With RPBE//r2SCAN+rVV10, we obtain for the removal of one surface atom as Rh(g) on H adsorbed on clean Rh(111), coverage 16.1 nm⁻² (lateral cell area of 0.75 nm²) (remark: not checked against measurements; an upper bound; r2SCAN+rVV10's magnetism here may be an artefact) an energy cost of removal at the easiest site found, with any ligands abstracted from the surface of 5.90 eV.
Calculations on the removal of one surface atom as NH3(g) on AlN(10-10), with one NH2 on each top Al and one H on each top N, after adsorbing 4.3 HCl per nm² (lateral cell area of 0.93 nm²) with rev-vdW-DF2//r2SCAN+rVV10 (remark: not checked against measurements; an upper bound) yield an energy cost of removal at the easiest site found, with any ligands abstracted from the surface of 0.83 eV.
With r2SCAN+rVV10, we obtain for the removal of one surface atom as Cu(g) on initially bare Cu(110), after adsorbing 5.6 O per nm² (0.72 nm² cell) (remark: not checked against measurements; a rebuilt layer, which a real surface needn't reach; an upper bound) an energy cost of removal at the easiest site found, with any ligands abstracted from the surface of 4.36 eV.
With RPBE//r2SCAN+rVV10, we obtain for the removal of one surface atom as SiBr4(g) on Br-exchanged Si(100)-(2×1):H (one H per dimer atom) with 3.4 H per nm² converted to Br (lateral cell area of 1.18 nm²) (remark: not checked against measurements; an upper bound) an energy cost of removal at the easiest site found, with any ligands abstracted from the surface of 5.71 eV.
Calculations on the removal of one surface atom as SiH3(g) on 4H-SiC(0001), with one H on each top Si atom, after adsorbing 8.1 H per nm² (lateral cell area of 0.98 nm²) with RPBE//r2SCAN+rVV10 (remark: not checked against measurements; a rebuilt layer, which a real surface needn't reach; an upper bound; on the hexagonally stacked one of this polytype's two terraces) yield an energy cost of removal at the easiest site found, with any ligands abstracted from the surface of 2.84 eV.
Calculations on the removal of one surface atom as SiCl(g) on Si0.5Ge0.5(100)-(2×1), one H per dimer atom, with 6.5 H per nm² then replaced by Cl (lateral cell area of 1.23 nm²) with r2SCAN+rVV10 (remark: not checked against measurements; an upper bound; one random arrangement of the alloy) yield an energy cost of removal at the easiest site found, with any ligands abstracted from the surface of 5.52 eV.
Calculations on the removal of one surface atom as Mo(g) on F adsorbed on clean Mo(110), coverage 3.6 nm⁻² (lateral cell area of 0.84 nm²) with rev-vdW-DF2//r2SCAN+rVV10 (remark: not checked against measurements; an upper bound) yield an energy cost of removal at the easiest site found, with any ligands abstracted from the surface of 7.76 eV.
With rev-vdW-DF2//r2SCAN+rVV10, we obtain for the removal of one surface atom as AlF3(g) on (0001) surface of fluorinated α-Al2O3, 15.3 bridging fluorine atoms per nm², with a further 5.8 HF per nm² adsorbed (lateral cell area of 1.37 nm²) (remark: not checked against measurements; a rebuilt layer, which a real surface needn't reach; an upper bound) an energy cost of removal at the easiest site found, with any ligands abstracted from the surface of 2.70 eV.
Calculations on the removal of one surface atom as GeH2(g) on originally adsorbate-free Ge(100) with buckled dimer rows in p(2×2) order, with 1.6 H nm⁻² added by adsorption (lateral cell area of 1.28 nm²) with RPBE//r2SCAN+rVV10 (remark: not checked against measurements; an upper bound) yield an energy cost of removal at the easiest site found, with any ligands abstracted from the surface of 3.50 eV.
With r2SCAN+rVV10, we obtain for the removal of one surface atom as H2O(g) on initially bare monoclinic ZrO2 (-111) surface at a HBr coverage of 3.0 nm⁻² (lateral cell area of 1.33 nm²) (remark: not checked against measurements; a rebuilt layer, which a real surface needn't reach; an upper bound) an energy cost of removal at the easiest site found, with any ligands abstracted from the surface of 1.35 eV.
Calculations on the removal of one surface atom as NH3(g) on GaN (0001) face bearing H2O on one in four first-layer Ga atoms and OH on all the others, once it has adsorbed 7.6 HF/nm² (lateral cell area of 1.05 nm²) with r2SCAN+rVV10 (remark: not checked against measurements; a rebuilt layer, which a real surface needn't reach; an upper bound; the polar slab has an unscreened field; the starting surface has a lower form) yield an energy cost of removal at the easiest site found, with any ligands abstracted from the surface of 0.74 eV.
With rev-vdW-DF2//r2SCAN+rVV10, we obtain for the removal of one surface atom as MgF2(g) on fluorinated MgO(111), with 13.1 bridging F per nm², after replacing 4.4 O per nm² by 2 F each (0.92 nm² cell) (remark: not checked against measurements; a rebuilt layer, which a real surface needn't reach; an upper bound) an energy cost of removal at the easiest site found, with any ligands abstracted from the surface of 4.21 eV.
With rev-vdW-DF2//r2SCAN+rVV10, we obtain for the removal of one surface atom as Ir(g) on initially bare Ir(111), after adsorbing 3.9 S per nm² (0.76 nm² cell) (remark: not checked against measurements; an upper bound) an energy cost of removal at the easiest site found, with any ligands abstracted from the surface of 9.40 eV.
Calculations on the removal of one surface atom as H2O(g) on initially bare bixbyite In2O3(111), after adsorbing 5.1 HBr per nm² (1.78 nm² cell) with rev-vdW-DF2//r2SCAN+rVV10 (remark: not checked against measurements; a rebuilt layer, which a real surface needn't reach; an upper bound) yield an energy cost of removal at the easiest site found, with any ligands abstracted from the surface of 0.84 eV.
With HSE06//r2SCAN+rVV10, we obtain for the removal of one surface atom as InF3(g) on restructured amorphous InGaZnO4 bearing OH groups, of which 5.2 per nm² have been replaced with fluorine (lateral cell area of 1.16 nm²) (remark: not checked against measurements; an upper bound; one patch of a glass that a learned potential made) an energy cost of removal at the easiest site found, with any ligands abstracted from the surface of 4.41 eV.
Calculations on the removal of one surface atom as Ru(g) on H adsorbed on clean Ru(0001), coverage 15.9 nm⁻² (lateral cell area of 0.76 nm²) with rev-vdW-DF2//r2SCAN+rVV10 (remark: not checked against measurements; an upper bound) yield an energy cost of removal at the easiest site found, with any ligands abstracted from the surface of 8.89 eV.